## C-type yttrium sesquioxide, complex of F replacing O and Ca replacing Y, charge +1, spin 1/2, on the Y site with 6 O at a mean 2.28 Å, about C1 symmetry, nucleus: Y with 6 O at 2.22 to 2.31 Å, 2.31 Å from the atom with the most spin
PBEsol on HSE06 geometries results
remark: the isotropic part lacks core polarization
isotropic ⁸⁹Y hyperfine coupling a: 5.69 MHz
axial ⁸⁹Y hyperfine coupling b (A∥ = a + 2b): 0.24 MHz